With HSE, we obtain for amorphous Si19Se54.3Te26.7 (remark: a learned potential made the glass) a calculated E_gap (excl. tail states) of 1.97 eV.